DFT results

1. α-cristobalite SiO$_2$(101) with 4.9 × 10¹⁴ F atoms per cm², ligand transfer F* + Al(CH3)3 → CH3* + AlF(CH3)2, which hands CH3 to a top Si atom (originally bonded to 3 O and 1 F), 1.63 nm^2 surface supercell: r²SCAN+rVV10 q$_{Bader}$(Si, reacting atom) at the TS 3.32 e, q$_{Bader}$(F, reacting atom) at the TS -0.93 e, q$_{Bader}$(Al, reacting atom) at the TS 2.42 e, q$_{Bader}$(C, reacting atom) at the TS -0.79 e
2. ferroelectric orthorhombic (Pca2_1) Hf$_{0.5}$Zr$_{0.5}$O$_2$ with 1.56% uncompensated oxygen vacancies (per O site), 0 GPa, Hf$_{16}$Zr$_{16}$O$_{63}$ quasirandom supercell, single configuration, single domain, 1-axis on the long axis, 3-axis on the polarization vector as defined from cubic fluorite: PBEsol (remark: not checked against measurements) C$_{11}$ 377 GPa, C$_{22}$ 379 GPa, C$_{33}$ 358 GPa, C$_{23}$ 124 GPa, C$_{13}$ 115 GPa, C$_{12}$ 151 GPa
3. Si2N2O in Cmc21, vacancy of Si, net spin 1 μB at charge -1 and 0 μB at charge -2, in a metastable form at charge -1: DD-r²SCAN + one-dimensional multiphonon theory with HSE06 coupling (remark: one charge is never the lowest (negative U); from an extrapolated curve; other routes probably dominate; such values missed their lab check badly, and real capture can be far faster) hole capture cross-section σ$_p$ at 300 K via direct multiphonon emission, defect charge q = -2 before capture 1.8e-20 cm²
4. bare Ru(0001), inhibitor layer of isopropanol (bound by iPrOH → C3H7O* + ½ H2), 1.57 nm² cell: optB88-vdW//r²SCAN+rVV10 (remark: r2SCAN+rVV10 missed its lab check on layers' densities and losses) differential reaction energy per molecule between coverages of 3.8 and 4.4 nm⁻² -0.28 eV
5. a-In–Ga–Zn–O with cation ratio In:Ga:Zn = 1:1:2, O atom (bonded to 2 In and 1 Ga; 3.02 Å from the defect) at interstitial H (charge -1; as a hydroxyl; nearest metals Zn at 2.5 Å, Zn at 2.6 Å, Ga at 2.9 Å, In at 3.4 Å and Ga at 3.5 Å): r²SCAN (remark: not checked against measurements; a learned potential made the glass; metals trap two of the electrons, and in HSE06 such forms are almost never as stable as charge +1; without the cell's charged background, about 0.2 eV higher per unit of positive charge; with the core hole its sign may differ) initial-state ΔBE(O 1s) vs. the O mean in the defect-free film 0.14 eV, initial-state contribution to the O 1s binding energy shift, referenced to the same atom with no defect present -0.08 eV
6. zinc blende Al0.67Sc0.33N with La on 8.33% of the cation sites, stress-free, one quasi-random Al28Sc16La4N48 cell: PBEsol (remark: not checked against measurements) cell length a 4.622 angstrom
7. gaseous WF3(NH2), name: amidotrifluorotungsten: binary-encounter-Bethe (BEB) theory on Hartree-Fock orbitals with an ωB97M-V threshold (remark: not checked against measurements; Hartree-Fock's electronic state may differ from DFT's) total electron impact ionisation cross-section at 70 eV 8.78 Å², total electron impact ionisation cross-section at 100 eV 9.17 Å², total electron impact ionisation cross-section at 200 eV 8.11 Å², total electron impact ionisation cross-section at 500 eV 5.22 Å², total electron impact ionisation cross-section at 1000 eV 3.29 Å²
8. gas-phase dissociative ionization e⁻ + Ni(C2Me2)(CO)2 → Ni(CO)2⁺ + MeC≡CMe + 2 e⁻, C2Me2: 2-butyne: r²SCAN-D4//ωB97X-D3(BJ) (remark: not checked against measurements) 0 K thermochemical threshold energy 10.15 eV
9. SiH$_3$SiH$_2$(a) → SiH$_3$(a) + SiH$_2$(a) at the Si-terminated TaSi$_2$(10$\bar{1}$2) surface: RPBE//rev-vdW-DF2 (remark: only an estimate, as no saddle converged) activation energy (E$_a$) relative to the adsorbed reactant state 0.20 eV
10. wurtzite AlN with Sc on 25% of the cation sites, (0001) film at -3% biaxial strain, one quasi-random Al36Sc12N48 cell, single domain: r²SCAN (remark: not checked against measurements) C$_{11}$ 367 GPa, C$_{12}$ 174 GPa, C$_{13}$ 134 GPa, C$_{33}$ 331 GPa, C$_{44}$ 86 GPa
11. *CH$_3$CCH → *CH$_3$CC + *H over Ir(111): harmonic transition-state theory on rev-vdW-DF2 (remark: this method missed its lab check on barriers) log10 of the rate constant of the forward reaction in s⁻¹ at 200 °C 1.8, log10 of the rate constant of the forward reaction in s⁻¹ at 300 °C 3.9, log10 of the rate constant of the forward reaction in s⁻¹ at 400 °C 5.4, log10 k$_b$ (s⁻¹ per site, unit coverages) at 300 °C 6.6, log10 γ at 300 °C, γ = reaction probability per gas-surface collision 0.0
12. the reactant complex of the gas-phase reaction NH3 + Si(OH)3(Si(OH)3) → SiH(OH)3 + Si(OH)3(NH2), singlet; second reactant: a molecular model of an oxygen vacancy, which is an Si-Si bond; surface modeled: silica: ωB97X-D3(BJ) d(H–N) for the bond broken by the reaction 1.02 angstrom, MBO of the H–N bond that breaks in the reaction 0.99, interatomic distance for the Si–Si bond that undergoes cleavage 2.33 angstrom, MBO(Si–Si), bond broken by the reaction 0.87, H-Si internuclear distance for the bond formed in going from reactants to products 3.31 angstrom, H–Si Mayer BO (bond made in the reaction) 0.00
13. [Cu(C$_7$H$_5$O$_2$)(H$_2$O)$_5$]⁺(aq), octahedral, doublet, ligand bound by 1 carboxyl O; ligand, in any protonation state: benzoate: ωB97M-V/SMD//B3LYP-D4 with no outer waters Wiberg bond index (WBI) for Cu–O(carboxyl) 0.25, smallest Wiberg bond order among the Cu–OH2 bonds 0.06, greatest Cu–O$_w$ Wiberg index among the water ligands 0.19
14. PCl$_2$(SH)⁺ → PCl$_2$⁺ + SH (gas phase): ωB97M-V//ωB97X-D3(BJ) (remark: not checked against measurements) dissociation energy (T = 0 K) 1.89 eV
15. As dangling bond (backed by one Al, one Ga and one In) near the interface of Al$_2$O$_3$ on As-terminated In$_{0.5}$Ga$_{0.5}$As(001), 1.0 Å into the In0.5Ga0.5As from interface 2, the lower As-terminated (001) face of In0.5Ga0.5As against Al2O3, total charge 0, reaction: As-H + HF → As-F + H2: r²SCAN+rVV10 (remark: one path at one site in one model; an end point may not be fully relaxed; more than one step, with one saddle converged; not checked against measurements) saddle-point energy measured from the neutral passivated site and a gas-phase HF molecule at infinite separation 0.69 eV
16. the gas-phase dissociative electron attachment e⁻ + CH2CHO → CHCHO⁻ + H, parent molecule: vinoxy radical: r²SCAN-D4//ωB97X-D3(BJ) (remark: not checked against measurements) 0 K thermochemical threshold energy 2.81 eV
17. reaction Mo(N(CH3)2)2* + H* → Mo(N(CH3)2)* + HN(CH3)2* on Si-terminated tetragonal MoSi2(112): harmonic transition-state theory on optB88-vdW//rev-vdW-DF2 (remark: the same calculation in rev-vdW-DF2 missed its lab check on barriers) log10 k$_{fwd}$ (s⁻¹ per site, unit coverages) at 200 °C -5.7, log10 k$_{fwd}$ (s⁻¹ per site, unit coverages) at 300 °C -2.4, log10 k$_{fwd}$ (s⁻¹ per site, unit coverages) at 400 °C -0.1, log10 k$_b$ (s⁻¹ per site, unit coverages) at 300 °C 4.3
18. gas-phase reaction Fe(Me-amd)3 + H2O → Fe(OH)(Me-amd)2 + HMe-amd, Me-amd: N,N'-dimethylacetamidinato: ωB97M-V//PBE0-D3(BJ) (remark: not checked against measurements; a ground state's spin is unsure) ΔH$_{rxn}$ at 298 K 11.0 kJ/mol, ΔG$_r$ at 298 K and 1 bar 0.0 kJ/mol, ΔG$_r$ at 500 K and 1 bar -10 kJ/mol, ΔG$_r$ at 700 K and 1 bar -20 kJ/mol
19. CH$_3$CH$_2$CHC* dissociation to CH$_3$CHCHC* + H* on the NiSi(111) surface exposing both Ni and Si: harmonic transition-state theory on r²SCAN+rVV10//rev-vdW-DF2 (remark: the same calculation in rev-vdW-DF2 missed its lab check on barriers) log10 of the rate constant of the forward reaction in s⁻¹ at 200 °C 1.2, log10 of the rate constant of the forward reaction in s⁻¹ at 300 °C 3.3, log10 of the rate constant of the forward reaction in s⁻¹ at 400 °C 4.8, log10 k$_b$ (s⁻¹ per site, unit coverages) at 300 °C 2.4
20. amorphous InGaZnO4, O atom (bonded to 1 In and 3 Zn; 3.28 Å from the defect) at an O vacancy holding one H (charge +1; as H on metal; the missing O was bonded to 3 In and 1 Zn; nearest metals Zn at 1.8 Å, In at 2.1 Å, In at 2.4 Å, In at 2.5 Å and Ga at 3.6 Å): r²SCAN (remark: such values missed their lab check; a learned potential made the glass) C_Q (e²qQ/h) of ¹⁷O 3.19 MHz, quadrupolar asymmetry 0.67
21. monoclinic (P21/c) Hf0.5Zr0.5O2 with Ti on 6.25% of the cation sites, stress-free, one quasi-random Hf15Zr15Ti2O64 cell: HSE06 (remark: not checked against measurements) pseudocubic lattice parameter, shortest axis 5.119 angstrom, intermediate pseudo-cubic cell parameter 5.165 angstrom, longest pseudocubic lattice parameter 5.304 angstrom
22. amorphous HfO2 with 6.7 OH per nm², F atom (bonded to C; one of 2 alike) of intact adsorbed CHF3, coverage 0.84 per nm²: r²SCAN ΔSCF on r²SCAN+rVV10 geometries (remark: not checked against measurements; one small patch, and a learned potential made the glass) ΔE$_B$(F 1s) relative to C-bonded F in CHF$_3$ gas -1.20 eV, F 1s XPS shift due to initial-state effects, relative to C-bound F in CHF$_3$ vapor 0.17 eV, final-state component ΔE$_{final}$ of the F 1s shift from F bonded to C in CHF$_3$ gas -1.37 eV
23. gaseous Fe(CO)2⁺, quartet, cation of: dicarbonyliron: ωB97X-D3(BJ) net Hirshfeld charge on the Fe atom 0.56 e, charge per CO ligand (Hirshfeld) 0.22 e, Hirshfeld spin population ρ$_{spin}$(Fe) 3.02, sum of the C and O Hirshfeld spin populations in each carbonyl ligand -0.01
24. β-Si3N4(0001) with 6.0 NH2 and 6.0 NH per nm², reaction N-SiH2I* + NH2 → N-SiHI* + NH3 (hydrogen abstraction by a radical; following N-H* + SiH2I2 → N-SiH2I* + HI; the grafted Si is bonded to one NH of the surface), 1.50 nm² cell: r²SCAN+rVV10 (remark: not checked against measurements; no other adsorption site was searched) E$_{ads}$ before reaction (negative = bound) -0.24 eV